Formula & Space group & Case & Theory & Calculated E$_{g}$ (direct) [eV] & experimental value \\
\hline
rock-salt PbSe & #225 & - & HSE03 & 0.701 & smallest direct gap = 0.29 eV (rocksalt, 300 K, direct) \\
Ge2Ga2O5 & P-3m1 & - & hybrid DFT (HSE06) & 1.842 & - \\
Sn$_{2}$S$_{3}$Se & #8 & 3 GPa & r2SCAN+rVV10 & 1.076 & - \\
Cd2Zr2P3Cl3 & C2/m & +1% uniaxial strain along [001] & DFT (LDA) & 0.671 & - \\